Simulation summary

orthorhombic SiH₃Br (Cmc2₁), under 4 GPa by HSE06+D3 => calculated Eg^dir 5.796 eV
monoclinic B₂ClBr₅ (Pm) by vdW-DF => ΔHf -0.86 eV atom⁻¹